| compound | space group | case | functional | remark | result |
|---|---|---|---|---|---|
| a parallel bilayer of GaSe in AbbA BccB stacking | - | sites lettered from the bottom, anions in capitals, doped by two symmetric gates, carriers at 300 K, atoms held fixed | rev-vdW-DF2 with spin-orbit coupling | not checked against measurements | share of the carriers on layer 1 from the bottom with 0.3×10¹³ electrons per cm² 0.50; share of the carriers on layer 2 from the bottom with 0.3×10¹³ electrons per cm² 0.50; share of the carriers on layer 1 from the bottom with 1×10¹³ electrons per cm² 0.51; share of the carriers on layer 2 from the bottom with 1×10¹³ electrons per cm² 0.49; share of the carriers on layer 1 from the bottom with 3×10¹³ electrons per cm² 0.52; share of the carriers on layer 2 from the bottom with 3×10¹³ electrons per cm² 0.48 |
| beta-trisilicon tetranitride | P6₃/m, #176 | carbon replacing silicon next to hafnium replacing silicon, charge -3, C1 symmetry, local vibrational mode: the 2nd highest of 2 found about its light atoms | RPBE at r2SCAN's lattice | the defect has a further local mode, which wasn't calculated; may lie within the host's longitudinal optical band | harmonic wavenumber 1127 cm-1 |
| interstitial H near the interface of SiO2 on Si(001) under 1.5% biaxial tension | - | 8.2 Å from interface 1 into the Si, q = +1: bonded to 2 Si, q = -1: bonded to 1 Si | HISS | one site in one model; the same calculation in HSE06 missed its lab check | effective correlation energy U (charge 0) -0.01 eV |
| Al₄Ca | I4/mmm, #139 | calcium-on-aluminum antisite, site point group 4mm, Wyckoff multiplicity 4 | PBEsol + dilute-defect thermodynamics | not checked against measurements | effective (Arrhenius) formation energy at 300 °C (stoichiometric crystal) 3.56 eV; effective (Arrhenius) formation energy at 300 °C (0.2 at.% excess Al) 4.07 eV; effective (Arrhenius) formation energy at 300 °C (0.2 at.% excess Ca) 1.01 eV |
| amorphous oxide of In and Zn in the atomic ratio 5:1 | - | In atom (bonded to 5 O at 2.10 to 2.15 Å), non-defective cell, melt-quench realization 1 | LAK on r2SCAN geometries | such values missed their lab check, which had only other elements; a learned potential made the glass | quadrupole coupling C_Q of ¹¹⁵In 168 MHz |
| reaction Ti(N(CH3)2)4(g) + Al(CH3)3(g) → TiAl(s) + 4 HCN(g) + 1/2 H2(g) + 7 CH4(g) | - | - | RPBE//rev-vdW-DF2 | this method missed its lab check, putting depositions too far uphill | electronic reaction energy 2.17 eV; reaction free energy with each gas at 1 bar (200 °C) -4.59 eV; reaction free energy with each gas at 1 bar (300 °C) -5.84 eV; reaction free energy with each gas at 1 bar (400 °C) -7.08 eV |
| the reaction SiH2CH3* → CH3* + SiH2* on Ru/Si-terminated CsCl-type RuSi(110) | - | - | r2SCAN+rVV10//rev-vdW-DF2 | not checked against measurements | reaction energy (each species adsorbed separately) 1.11 eV |
| SiBr₂Cl on the Si/Ti-terminated C54 TiSi₂(131) surface (a < b < c setting) | - | - | RPBE//rev-vdW-DF2 | the same calculation in rev-vdW-DF2 missed its lab check | formation energy (against HCl(g), SiH4(g), HBr(g) and H2(g)) -3.30 eV |
| gaseous LaCl2 | - | name: lanthanum dichloride | ωB97X-D3(BJ) | - | harmonic wavenumber (mode 1 of 3 in ascending order) 64 cm-1; harmonic wavenumber (mode 2 of 3 in ascending order) 340 cm-1; harmonic wavenumber (mode 3 of 3 in ascending order) 348 cm-1 |
| freestanding HfO₂ membrane with (001) faces and 6 cation layers, derived from the polar oIII polymorph (Pca2_1) | - | bulk polarization along c, 1×2 supercell, OH⁻ on the positive termination and H⁺ on the negative one, each at a coverage of 3 per 52 Å² cell | LDA on r2SCAN+rVV10 geometries | not checked against measurements; includes the effect of the field from its faces' net charge; rough, as the bare film leaves this phase | energy change from the bare film (per pair of charges put on the faces, taking up H2O, negative if favorable) -2.089 eV |
| interstitial F in a non-crystalline In-Ga-Zn mixed oxide (In:Ga:Zn = 3:1:1 by moles of metal) | - | at a site where it rests at charge -1 as a fluoride ion, with F bonded to Zn at 2.13 Å, In at 2.21 Å, Ga at 2.24 Å, Fermi level at the conduction band minimum, against ½F2 | DFT (r2SCAN) | a learned potential made the glass; not checked against measurements; one site in one model | formation energy (charge -1) -2.91 eV |
| gaseous BCl(NH2)2 | - | name: diaminochloroborane | CCSD(T)//ωB97X-D3(BJ) | not checked against measurements | adiabatic ionization energy 9.69 eV |
| wurtzite ZnO with Mg on 66.7% of the cation sites | - | (0001) film at -3% biaxial strain, one quasi-random Mg32Zn16O48 cell | r2SCAN+rVV10 | - | mean Born effective charge of Mg (perpendicular to c) 1.85 e; mean Born effective charge of Mg (along c) 1.90 e; mean Born effective charge of Zn (perpendicular to c) 1.90 e; mean Born effective charge of Zn (along c) 2.01 e; mean Born effective charge of O (perpendicular to c) -1.87 e; mean Born effective charge of O (along c) -1.94 e |
| aqueous equilibrium [Ce(H2O)8]³⁺ + Br⁻ ⇌ [CeBr(H2O)8]²⁺ | - | - | ωB97M-V/SMD//B3LYP-D4 with no outer waters | this method missed its lab check; the method's mean absolute error on like measurements is 8.1 log units | log10 of the binding constant at 25 °C 3.1; standard Gibbs energy of reaction at 25 °C -17.5 kJ/mol |
| pre-reaction complex of the gas-phase protolysis RhCl(PF₃)₂ + HCOOH → Rh(HCOO)(PF₃)₂ + HCl | - | 2S+1 = 1 | ωB97M-V//ωB97X-D3(BJ) | not checked against measurements | enthalpy at 298 K relative to the separated reactants -128.9 kJ/mol |
| C2H2 adsorbed on Si-terminated Mo3Si(110) | - | - | detailed balance with unit sticking on optB88-vdW//rev-vdW-DF2 | the same calculation in rev-vdW-DF2 missed its lab check on binding energies | log10 of the desorption rate constant in s⁻¹ (200 °C) -5.9; log10 of the desorption rate constant in s⁻¹ (300 °C) -1.9; log10 of the desorption rate constant in s⁻¹ (400 °C) 0.9 |